Computed values

r²SCAN on r²SCAN+rVV10 geometries run on uncovered (0001) face of ruthenium, intact adsorbed Ti(OiPr)4, surface coverage 0.63 nm⁻² finished: surface work function in the presence of the adsorbate = 3.40 eV
r²SCAN+rVV10 run on AlN:Mg,Si (16.7 and 16.7 cat%, respectively), layered hexagonal structure with the layers fixed flat, epitaxially strained to the (0001) plane of the wurtzite phase at +1% biaxial strain, single Al₃₂Mg₈Si₈N₄₈ SQS finished: mean Bader charge on Al atoms = 2.52 e, mean Bader charge on Mg atoms = 1.70 e, mean Bader charge on Si atoms = 3.17 e, mean Bader charge on N atoms = -2.50 e
ωB97M-V/SMD//B3LYP-D4 run on F⁻-induced Si–Ge bond scission in the SiGe model cluster Si(GeH₃)(OH)₂-GeH₃ in water, associative pathway, 6 additional explicit waters, etchant concentration 1 mol/L (remark: this method missed its lab check; the change with temperature is unreliable; ωB97M-V's barriers for Ge and SiGe are far above those from measured etch rates) finished: maximum Gibbs energy rise from the reactants or any minimum to a later transition state at 80 °C = 40.1 kJ mol⁻¹, log10 of the Eyring rate constant per bond (s⁻¹) at 80 °C and 1 M etchant = 6.9
r²SCAN with half a core hole run on amorphous indium gallium zinc oxide with an atomic ratio of In:Ga:Zn = 5:1:3, O atom (of a hydroxyl; neighbours Zn at 2.10 Å (which has 5 O), In at 2.16 Å (6 O), In at 2.23 Å (5 O); H at 0.977 Å; 0.98 Å from the defect) at interstitial H (charge +1; as a hydroxyl; nearest metals Zn at 2.4 Å, Zn at 2.5 Å, Zn at 2.5 Å, In at 2.6 Å and In at 2.7 Å), broadening of 1 eV, energy axis shifted so the ZnO peak matches experiment (remark: not checked against measurements; a learned potential made the glass; the structure isn't a minimum in HSE06; includes a lasting rearrangement of the glass) finished: O K-edge absorption intensity at the top of peak 1 of 3 (as a cross section) = 0.94 Mb, O K-edge XANES peak height (absolute cross section, 2nd of 3 peaks) = 1.07 Mb, O K-edge XANES peak cross-section (peak 3 of 3) = 0.98 Mb
r²SCAN+rVV10 run on orthorhombic (Pca2_1) Hf₀.₅Zr₀.₅O₂(001) ferroelectric capacitor with Ta-terminated TaN(111) electrodes at zero bias, 8 cation planes thick, ordered alloy, rock-salt TaN strained to fit the film, abrupt single-domain model, polarization counted from cubic fluorite, polarized from bottom to top, with one O moved from the film's outermost layer into the electrode at the top interface, one per 79 Å², neutral cell (remark: not checked against measurements; an electrode reconstructed; the defect may be spread over several sites) finished: excess Bader electron count due to the defect, summed over the top electrode's own atoms = -0.28
r²SCAN run on α-In₂Se₃-prototype monolayer AlInSe₂Te (top to bottom Se-In-Te-Al-Se), AbBaC-stacked and polar, strained to the lattice of the polar form, which has its tetrahedral metal below (remark: not checked against measurements) finished: relative energy with respect to the polar structure = -17.58 meV per 5-atom cell
HSE run on cubic Y2O3 (Ia-3), Co on Y's site, charge +2, spin 3, on the Y site with 6 O at a mean 2.28 Å, about C1 symmetry, nucleus: Co with 4 O at 1.83 to 1.85 Å, part of the defect and with the most spin (remark: a lower, rearranged state exists) finished: spin-up minus spin-down electron count in the atom's Voronoi cell = 3.306 electrons, integrated s spin density inside the atomic PAW sphere = -0.014 electrons, PAW-sphere p spin population of the atom = 0.060 electrons, d-projected spin magnetization within the atom's PAW sphere = 3.228 electrons
r²SCAN+rVV10 run on HfO₂(001) (monoclinic, clean surface), surface O atom (bonded to 2 Hf, and to Ru of the adsorbate; level with the adsorbate-free surface's top heavy atom) beside intact adsorbed Ru(EtCp)2, surface coverage 0.95 nm⁻² (remark: the surface is metastable, as it has a lower form; partly dissociated, with a bond stretched by over 18%; a bond of the surface opens) finished: shortest O–Hf bond length = 2.00 Å, longest O-Hf bond distance = 2.09 Å, O–Ru bond length to the adsorbate = 2.07 Å
r²SCAN run on Si (P6₃/mmc), hexagonal-diamond structure, in shear on (0001) along [2-1-10], other stresses relaxed finished: strain normal to the shear plane at 21% shear strain = -0.4 %, strain normal to the shear plane at 24.5% shear strain = -0.7 %, strain normal to the shear plane at 28% shear strain = -1.1 %, strain normal to the shear plane at 31.5% shear strain = -1.7 %
RPBE on rescaled rev-vdW-DF2 geometries run on one iodine atom incorporated on the silicon sublattice of TiSi at 0.7 Å below the Si/Ti-terminated (210) face, axes b < c < a, I relaxes off the site (remark: the same calculation in rev-vdW-DF2 missed its lab check on pure metals) finished: substitution energy of I for Si (I referenced to gas-phase HI minus ½ H₂, Si to solid Si) = 0.59 eV, segregation energy E_seg with respect to the same type of site at a depth of 5.0 Å (negative if this site is favoured) = -3.82 eV
PBEsol ΔSCF on r²SCAN+rVV10 geometries run on hydroxylated wurtzite ZnO(0001) surface with 5.6 OH per nm² in bridge sites, B atom (bonded to 3 Cl, and to O of the surface) of intact adsorbed BCl3, surface coverage 0.92 nm⁻² (remark: its lab check passed, but had no case like this; the slab has an unscreened polarization field; the slab's own field lowers the top's lines by roughly 0.2 eV against the substrate's; at best metastable, as a reacted form is lower; a bond of the surface opens) finished: B 1s core-level binding energy (CLBE, from the surface's pre-adsorption vacuum level, aligned to one measured peak) = 195.42 eV
harmonic transition-state theory on optB88-vdW//rev-vdW-DF2 run on the reaction Al(EtCp)(CH3)* → Al(CH3)* + (EtCp)* on Al/Co-terminated CoAl(110) (remark: the same calculation in rev-vdW-DF2 missed its lab check on barriers; an adsorbate's ring lies on the surface, and has nearly left its metal) finished: log10 of the rate constant of the forward reaction in s⁻¹ at 200 °C = 8.3, log10 of the rate constant of the forward reaction in s⁻¹ at 300 °C = 9.2, log10 of the rate constant of the forward reaction in s⁻¹ at 400 °C = 9.8
r²SCAN+rVV10 run on a shorted capacitor of polar (Pca21) Hf0.5Zr0.5O2 (001) between Ta(110) electrodes, 8 cation planes thick, ordered alloy, bcc Ta strained to fit the film, abrupt single-domain model, polarization counted from cubic fluorite, polarized from bottom to top, with one O moved from the film's outermost layer into the electrode at the bottom interface, one per 79 Å², neutral cell, planes counted from the interface that the polarization points away from (remark: not checked against measurements) finished: cation ⟨q_Bader⟩ in cation layer 1 = 2.30 e, cation ⟨q_Bader⟩ in cation layer 2 = 2.66 e, cation ⟨q_Bader⟩ in cation layer 3 = 2.67 e, cation ⟨q_Bader⟩ in cation layer 4 = 2.67 e, cation ⟨q_Bader⟩ in cation layer 5 = 2.67 e, cation ⟨q_Bader⟩ in cation layer 6 = 2.67 e
r²SCAN ΔSCF run on amorphous In-Zn oxide (In:Zn = 1:3), Zn atom (neighbours O at 1.99, 2.01 and 2.06 Å; H at 1.56 Å; nearest metal Zn at 2.88 Å; 1.56 Å from the defect) at interstitial H (charge -1; as H on metal; nearest metals Zn at 1.6 Å, Zn at 2.4 Å, Zn at 2.4 Å, Zn at 2.7 Å and Zn at 3.2 Å) (remark: not checked against measurements; a learned potential made the glass; usually not the lowest form at this charge; includes a lasting rearrangement of the glass; without the cell's charged background, about 0.2 eV higher per unit of positive charge) finished: Zn 2p core-level shift (CLS) from the mean Zn binding energy in the pristine film = 0.26 eV
r²SCAN on r²SCAN+rVV10 geometries run on amorphous As2Se3, reaction Se-Se + H2O → Se-OH + H-Se of one molecule with one Se-Se bond, at one 2.31 Å bond picked as typical, with the attacked Se bonded to 1 Se and 1 As, and the leaving Se to 1 Se and 1 As at an angle of 103° to the bond (remark: barely checked against measurements; a learned potential made the glass; other bonds change too; probably about 0.2 eV too low, to judge by coupled cluster on molecules) finished: transition-state energy relative to the gas-phase molecule and pristine glass = 1.58 eV, activation energy relative to the molecule's lowest-energy state next to the bond = 1.93 eV
RPBE on r²SCAN geometries run on Co1 Si2 (Fm3̄m), Fe dopant on a Co site (Fe_Co) (remark: not checked against measurements) finished: solution energy of Fe relative to bulk Fe and bulk Co = 0.66 eV
B3LYP-D4/C-PCM run on second intermediate in the aqueous oxidation of the Si-Si bond of SiH2(OH)-SiH3 (a cluster model of silicon) by H2O2 with HCl, 3 further explicit waters, etchant at 1 mol/L, its parts already together, multistep oxidation; at this point: adduct finished: Si–Si_LG distance (LG: leaving group) = 2.349 Å
LAK on r²SCAN geometries run on amorphous indium gallium oxide with an atomic In:Ga ratio of 1:2, O atom (bonded to 1 In and 3 Ga at 1.86 to 2.32 Å), no defects, quench #6 (remark: such values missed their lab check; a learned potential made the glass) finished: oxygen-17 quadrupolar coupling C_Q = -4.30 MHz
HSE06 at r²SCAN's lattice run on B1 N1 (F4̄3m), C dopant on a B site paired with a H interstitial defect (C_B–Hᵢ), charge 0, C3v symmetry, local vibrational mode: the highest of 2, mainly a stretch of C-H (remark: rough, as the stretch pulls hard on its neighbours) finished: ν_harm = 2801 cm⁻¹
a mean-field microkinetic model on rev-vdW-DF2 (worse than guessing on published processes) run on thermal ALD process for TiN with Ti(CH₃)Cl₃ as the first precursor and (CH₃)₂NNH₂ as the second reactant on N- and Ti-co-terminated TiN(100), doses: 10 Pa for 2 s then 100 Pa for 10 s, with 5 s purges (remark: this model missed its lab check; the model lacks some of a nitride's states, so a lack of growth may be false; growth from the precursor alone may be false; the model has no sink for the precursor's carbon, so any that stays limits growth; by-products leave only because the model's crowding weakens their binding; self-limited growth) finished: net number of N atoms deposited per unit area per cycle at 400 °C = 1.4 atoms/nm², net number of Ti atoms deposited per unit area per cycle at 400 °C = 1.4 atoms/nm²
ωB97M-V/SMD//B3LYP-D4 run on third transition state in the aqueous cleavage of the Hf-O bond of Hf(OH)3-OSi(OH)3 (a cluster model of a silicate of Hf) by HF, 3 further explicit waters, etchant at 1 mol/L, a path on which the metal first binds the new group; at this point: Hf-O breaks finished: Wiberg bond order between the central Hf and the leaving O = 0.14
LAK on r²SCAN geometries run on amorphous indium zinc oxide with an atomic In:Zn ratio of 2:1, Zn atom (bonded to 4 O; 3.53 Å from the defect) at an O vacancy holding one H (charge +1; as H on metal; the missing O was bonded to 4 In; nearest metals In at 1.9 Å, In at 2.4 Å, In at 2.4 Å, In at 2.8 Å and Zn at 3.5 Å) (remark: such values missed their lab check; a learned potential made the glass) finished: ⁶⁷Zn NMR quadrupolar coupling parameter C_Q = 9.6 MHz
LAK on r²SCAN geometries run on amorphous indium gallium zinc oxide with an atomic ratio of In:Ga:Zn = 1:4:1, Ga atom (neighbours O at 1.89, 1.93, 2.02 and 2.06 Å; H at 1.60 Å; nearest metal In at 3.05 Å; 1.6 Å from the defect) at an O vacancy holding one H (charge +1; as H on metal; the missing O was bonded to 2 Ga; nearest metals Ga at 1.8 Å, Ga at 2.4 Å, Zn at 2.7 Å, Ga at 2.9 Å and Zn at 3.0 Å) (remark: such values missed their lab check; a learned potential made the glass) finished: ⁷¹Ga QCC (C_Q) = -19.2 MHz, asymmetry η_Q of the quadrupole coupling tensor = 0.37
harmonic transition-state theory on optB88-vdW//rev-vdW-DF2 run on surface reaction SiHBr₃_ads → SiHBr₂_ads + Br_ads on single-crystal W(110) (remark: the same calculation in rev-vdW-DF2 missed its lab check on barriers; it probably has a faster way to split) finished: log10 of the rate constant of the forward reaction in s⁻¹ at 200 °C = 12.6, log10 of the rate constant of the forward reaction in s⁻¹ at 300 °C = 12.6, log10 of the rate constant of the forward reaction in s⁻¹ at 400 °C = 12.6, log10(k_rev/s⁻¹) at 300 °C, per site at unit coverages = -12.1, log10 of the reaction probability per incident gas molecule at 300 °C = 0.0
ωB97X-D3(BJ) run on transition state of the gas-phase ligand exchange Ni(tmeda)Cl2 + SiH(CH3)3 → NiH(tmeda)Cl + SiCl(CH3)3, triplet path; tmeda: tetramethylethylenediamine finished: Ni···Cl separation in the bond undergoing cleavage = 2.41 Å, Mayer bond order of the breaking Ni–Cl bond = 0.43, Si···H separation in the bond undergoing cleavage = 1.68 Å, Mayer bond order of the breaking Si–H bond = 0.48, bond-forming Ni···H distance = 1.64 Å, Mayer bond order of the forming Ni-H bond = 0.44
RPBE//rev-vdW-DF2 run on reaction 3/2 [Cu(Me-amd)]2(g) + 3 [Al(CH3)2Cl]2(g) → Cu3Al(s) + 3 Al(Me-amd)Cl2(g) + 2 Al(CH3)3(g) + 6 CH3(g), Me-amd: N,N'-dimethylacetamidinate (remark: this method missed its lab check, putting depositions too far uphill) finished: reaction energy without zero-point or thermal corrections = 6.97 eV, Gibbs reaction energy at 200 °C, all gases at 1 bar each = 1.25 eV, Gibbs reaction energy at 300 °C, all gases at 1 bar each = 0.19 eV, Gibbs reaction energy at 400 °C, all gases at 1 bar each = -0.84 eV
r²SCAN+rVV10 run on a rearranged form of fluorinated rutile TiO2(110), with terminal F and bridging F, after replacing 3.5 O per nm² by 2 F each, 1.15 nm² cell (remark: a rebuilt layer, which a real surface needn't reach; sensitive to the slab's thickness) finished: mean Bader charge before the modification, lifted surface Ti bonded to 2 F of the added atoms = 2.39 e, mean Bader charge on the modified surface, lifted Ti bonded to 2 added F = 2.45 e, mean length of the intact back bonds to F, O before the modification (lifted surface Ti bonded to 2 F of the added atoms) = 1.984 Å, mean length of the intact back bonds to F, O after the modification (lifted surface Ti bonded to 2 F of the added atoms) = 1.923 Å
CCSD(T)//ωB97X-D3(BJ) run on gas-phase proton-transfer reaction GaH₂(CH₃) + H₂ → GaH₃ + CH₄ (remark: the same calculation in ωB97M-V missed its lab check on activation energies; its basis overbinds saddles with such heavy atoms, so the barrier is probably too low) finished: enthalpic barrier at 298 K from infinitely separated reactants along the singlet reaction path = 132.3 kJ mol⁻¹
HSE run on wurtzite AlN, Be dopant on an Al site paired with a Zn dopant on an Al site (Be_Al–Zn_Al), lowest-energy structure taken separately for each charge (remark: not checked against measurements) finished: ΔE^f (q = -1, E_F = E_v, hydrostatic, ΔV/V_0 = -1.5%) = -5 meV, ΔE^f (q = -1, E_F = E_v, hydrostatic, ΔV/V_0 = +1.5%) = -3 meV, formation enthalpy change of the defect in charge state -1 with -2% equibiaxial strain in the (001) plane, Fermi energy at the valence-band edge = 221 meV, formation enthalpy change of the defect in charge state -1 with +2% equibiaxial strain in the (001) plane, Fermi energy at the valence-band edge = -270 meV, formation enthalpy change of the defect in charge state -1 with uniaxial loading along [100] to -1% strain, preferred orientation, Fermi energy at the valence-band edge = 43 meV, formation enthalpy change of the defect in charge state -1 with uniaxial loading along [100] to +1% strain, preferred orientation, Fermi energy at the valence-band edge = -50 meV
LAK on r²SCAN geometries run on amorphous In-Ga oxide (In:Ga = 1:1), O atom (bonded to 1 In and 2 Ga; 3.51 Å from the defect) at interstitial H (charge +1; as a hydroxyl; nearest metals In at 2.7 Å, In at 2.7 Å, In at 2.8 Å, Ga at 3.0 Å and Ga at 3.4 Å) (remark: such values missed their lab check; a learned potential made the glass; the sign means little, as η is near 1) finished: oxygen-17 quadrupolar coupling C_Q = -4.01 MHz
r²SCAN on r²SCAN+rVV10 geometries run on bare (111) face of Cu₂O, C atom (bonded to H, 2 C and Hf; one of 5 alike) of intact adsorbed HfCp(NMe2)3, surface coverage 0.81 nm⁻² (remark: another termination may be more stable; the surface is metastable, as it has a lower form; partly dissociated, with a bond stretched by over 18%) finished: ground-state q_Bader(C) = -0.16 e
HSE run on zincblende GaAs (F4̄3m), Ga antisite on the As site paired with an As vacancy (Ga_As–V_As), lowest-energy structure taken separately for each charge finished: Fermi level above E_V at which the stable charge state changes between +1 and 0, for a hydrostatic volume change of -1.5% = 0.315 eV, ε(+1/0) − E_VBM at -2% (001) biaxial strain, lowest-energy orientation = 0.183 eV, ε(+1/0) − E_VBM for the lowest-energy orientation under [110] uniaxial stress at -1% strain = 0.355 eV, ε(+1/0) − E_VBM for the lowest-energy orientation under [110] uniaxial stress at +1% strain = 0.516 eV